Simulation summary

monoclinic zirconia, O-site vacancy next to a Sc-for-Zr substitution, charge +2, spin 1/2, on the O site with 3 Zr at a mean 2.09 Å, about C1 symmetry, nucleus: Zr with 7 O at 2.03 to 2.27 Å, 2.22 Å from the atom with the most spin | HSE06 (remark: the isotropic part is numerically unsure by about 3 MHz; the isotropic part lacks core polarization) | isotropic ⁹¹Zr hyperfine coupling a: 6.73 MHz